Calculated properties

Within HSE06 hybrid DFT, a-InGaZnO4 (cooled at 270 K/ps) with interstitial H (168-atom cell, configuration 2) (remark: a learned potential made the glass; the activation energy is too high, to judge by measurements) is found to have an effective long-range hopping barrier with the deepest site as energy zero, charge +1 of 1.47 eV.